According to r²SCAN ΔSCF, a Zn atom (with a share of the trapped electrons; neighbours O at 2.02, 2.05 and 2.19 Å; nearest metal Zn at 2.45 Å; 3.25 Å from the defect) at an O vacancy holding one H (charge -1; as H on metal; the missing O was bonded to 2 Ga and 1 Zn; nearest metals Ga at 1.6 Å, Zn at 2.0 Å, Ga at 2.9 Å, Zn at 3.0 Å and Zn at 3.3 Å) in amorphous Ga-Zn-O with Ga:Zn = 1:5 (remark: not checked against measurements; a learned potential made the glass; metals trap two of the electrons, and in HSE06 such forms are almost never as stable as charge +1; without the cell's charged background, about 0.2 eV higher per unit of positive charge) has a Zn 2p XPS binding energy shift vs. the mean over Zn atoms in the defect-free film of -0.02 eV.
According to r²SCAN ΔSCF, a metal with a share of the trapped electrons at an O vacancy (charge 0) in amorphous In-Zn-O with In:Zn = 1:3 (remark: not checked against measurements; a learned potential made the glass; some sites may ionize in a larger cell; some sites aren't minima in HSE06; some sites include a lasting rearrangement of the glass) has an avg. ΔBE(Zn 2p) (16 Zn sites, vs. mean Zn BE of the defect-free film) of 0.10 eV, a Zn 2p CLS (min. of 16 Zn sites, site BE minus average Zn BE in the defect-free film) of -0.24 eV, a highest Zn 2p core-level shift among 16 Zn sites, relative to the mean Zn 2p binding energy of the defect-free film of 0.54 eV and a 1σ spread of the Zn 2p core-level binding-energy shift over 16 sites where that atom is Zn of 0.22 eV.
According to r²SCAN ΔSCF, the metal atom (of those within 4 Å) whose 1s level changes most at an O vacancy (charge +2) in amorphous Ga-Zn oxide (Ga:Zn = 1:1) (remark: not checked against measurements; a learned potential made the glass; without the cell's charged background, about 0.2 eV higher per unit of positive charge; most sites include a lasting rearrangement of the glass) has an avg. ΔBE(Zn 2p) (27 Zn sites, vs. mean Zn BE of the defect-free film) of 0.50 eV, a Zn 2p CLS (min. of 27 Zn sites, site BE minus average Zn BE in the defect-free film) of -0.59 eV, a highest Zn 2p core-level shift among 27 Zn sites, relative to the mean Zn 2p binding energy of the defect-free film of 1.33 eV, a mean Zn 2p binding energy of the 7 sites bound to 3 O minus that of all Zn atoms in the defect-free film of 0.87 eV and a mean Zn 2p binding energy of the 20 sites bound to 4 O minus that of all Zn atoms in the defect-free film of 0.37 eV.